{"compound": "Zr3SSe5", "space_group": "#156", "method": "PBEsol", "remark": "doubtful: it includes the strain energy of another functional's geometry", "ΔHf [eV/atom]": -1.41}
{"compound": "Ti3Pt3GeSi2", "space_group": "#174", "method": "BLYP", "remark": "doubtful: it includes the strain energy of another functional's geometry", "ΔHf [eV/atom]": -0.74}
{"compound": "ordered HfMoS1.5Te2.5", "space_group": "#6", "method": "PET-OMat-S (machine-learned potential)", "remark": "doubtful: it includes the strain energy of another functional's geometry", "ΔHf [eV/atom]": -0.62}
{"compound": "La2CoAlO6", "space_group": "#123", "method": "PBEsol", "ΔHf [eV/atom]": -2.89}
{"compound": "Ag3Na5O4", "space_group": "#139", "method": "MACE-MPA-0 (machine-learned potential)", "ΔHf [eV/atom]": -0.93}
{"compound": "Ga3As2Sb", "space_group": "#10", "method": "PBEsol", "ΔHf [eV/atom]": -0.01}
{"compound": "Zr3TaC4", "space_group": "#221", "method": "PET-OMat-S (machine-learned potential)", "ΔHf [eV/atom]": -0.86}
{"compound": "RbSnBr2I", "space_group": "P4/mmm", "method": "PBE", "ΔHf [eV/atom]": -1.19}
{"compound": "Pt3Zn3Sn2", "space_group": "#25", "method": "PBEsol", "ΔHf [eV/atom]": -0.30}
{"compound": "In2SSe2", "space_group": "#164", "method": "PET-OMat-S+D3(BJ) (machine-learned potential)", "ΔHf [eV/atom]": -0.54}
{"compound": "ordered GaTe0.5Se0.5", "space_group": "#187", "method": "PBE+D3(BJ)", "ΔHf [eV/atom]": -0.41}
{"compound": "ordered Zr0.5Ti0.5O2", "space_group": "#13", "method": "MACE-MPA-0 (machine-learned potential)", "ΔHf [eV/atom]": -3.34, "lab value": "ZrTiO4 (Pbcn): formation enthalpy = -2024.1 kJ/mol, or -3.4964 eV/atom (298 K)"}
{"compound": "MnPtAl4", "space_group": "#139", "method": "SevenNet-0 (machine-learned potential)", "ΔHf [eV/atom]": -0.50}
{"compound": "Be5CdO6", "space_group": "#8", "method": "LDA", "ΔHf [eV/atom]": -2.62}
{"compound": "ordered LiTa0.5Nb0.5PI", "space_group": "#187", "method": "PBEsol", "ΔHf [eV/atom]": -0.49}
{"compound": "AgGaSn", "space_group": "#107", "method": "MACE-MPA-0 (machine-learned potential)", "ΔHf [eV/atom]": 0.04}
{"compound": "ordered Cs0.5Li0.5Ta0.5Nb0.5O3", "space_group": "#160", "method": "r²SCAN", "ΔHf [eV/atom]": -2.64}
{"compound": "WMoCo6", "space_group": "P-6m2", "method": "PBE", "ΔHf [eV/atom]": -0.08}
{"compound": "Hg2Sn", "space_group": "#225", "method": "r²SCAN+rVV10", "ΔHf [eV/atom]": 0.12}
{"compound": "Ba3Sn2RuO9", "space_group": "#164", "method": "PBEsol", "ΔHf [eV/atom]": -2.08}
{"compound": "Nb2CSi", "space_group": "R-3m", "method": "RPBE", "remark": "doubtful: it includes the strain energy of another functional's geometry", "ΔHf [eV/atom]": -0.45}
{"compound": "MnZnTe2", "space_group": "#58", "method": "PBEsol", "remark": "doubtful: it includes the strain energy of another functional's geometry", "ΔHf [eV/atom]": -0.03}
{"compound": "CsScSeTe", "space_group": "Fmmm", "method": "PBEsol", "ΔHf [eV/atom]": -1.39}
{"compound": "Mn6AgNi", "space_group": "#123", "method": "PBEsol", "remark": "doubtful", "ΔHf [eV/atom]": 0.26}
{"compound": "Mg2LiSc3In2", "space_group": "#115", "method": "PBEsol", "ΔHf [eV/atom]": -0.30}
{"compound": "WMoCSi", "space_group": "P3m1", "method": "PET-MAD-S 1.6 (machine-learned potential)", "ΔHf [eV/atom]": -0.14}
{"compound": "ZrRuN2", "space_group": "#166", "method": "LDA", "remark": "doubtful: it includes the strain energy of another functional's geometry", "ΔHf [eV/atom]": -1.12}
{"compound": "Zn2Si2C3", "space_group": "R3m", "method": "revTPSS", "remark": "doubtful: it includes the strain energy of another functional's geometry", "ΔHf [eV/atom]": 0.38}
{"compound": "WSiO4", "space_group": "#113", "method": "LDA", "ΔHf [eV/atom]": -2.52}
{"compound": "PSe2F", "space_group": "Amm2", "method": "PBEsol", "ΔHf [eV/atom]": -0.42}
{"compound": "ordered Mg0.5Cd0.5Ga2O4", "space_group": "#216", "method": "MACE-MPA-0 (machine-learned potential)", "ΔHf [eV/atom]": -2.03}
{"compound": "Sc5AlN6", "space_group": "C2/m", "method": "r²SCAN", "remark": "doubtful: it includes the strain energy of another functional's geometry", "ΔHf [eV/atom]": -2.02}